Calculated properties

At the PET-OMAD-S (machine-learned potential) level, Cd6SSe2Te3 (Cm) shows an incompressibility of 46 GPa.

As measured, HfB2 (P6/mmm) has a Poisson's ratio of 0.12 (AlB2 type) and a Debye temperature of 499 K (calorimetric, low temperature, acoustic modes only convention, low-temperature heat capacity). According to r2SCAN meta-GGA, hexagonal hafnium diboride has an elastic stiffness constant C33 of 470.3 GPa, an elastic stiffness constant C44 of 273.5 GPa, a νH of 0.131, an aggregate compressional wave velocity VP of 7.329 km/s, a transverse acoustic velocity vT in polycrystalline form of 4.776 km/s and a Debye temperature from elastic constants of 727.1 K.

At the PET-OMAD-S (machine-learned potential) level, WV2 (Fd-3m) (remark: without LO-TO splitting) shows a highest Γ-point phonon frequency of 457 cm-1.

According to DFT-LDA, MoSSe (P-6m2) has a calculated min. direct gap of 0.872 eV.

At the DFT (PBEsol) level, KNaMgF4 (I4mm) (biaxially strained by -2.4% in the (001) plane) (remark: doubtful) shows a longest K bond length in the first coordination shell of 2.741 Å.

According to LAK, GeSiCSn (P3m1) has a N(E) within ~0.2 eV of EF of 0.025 states/eV per atom.

According to DFT (PBEsol), copper diphosphide (P21/c) (+2.4% [010] uniaxial strain, lateral dimensions fixed) has an effective mass of electrons of 0.50 m_0.

According to r2SCAN meta-GGA, Sc3AlGaN5 (Imm2) (+2.25% biaxial strain in the (010) plane) has a cell volume per atom of 11 Å3/atom.

At the DFT (PBEsol) level, BiGa2N3 (Cm) shows a cell volume per atom of 14 Å3/atom.

At the optB88-vdW level, Zr3V3C4 (P3m1) (remark: doubtful) shows a N(E) within ~0.2 eV of EF of 0.471 states/eV per atom.

According to CHGNet 0.3.0+D3(BJ) (machine-learned potential), Cu2InScO4 (P-31m) ([0001] axis strained uniaxially by -1.5%) has a cell volume per atom of 13 Å3/atom.

At the DFT (PBE) level, a 2D sheet of In3Al2GaSe6 (remark: doubtful) shows an ionization energy of 6.2 eV.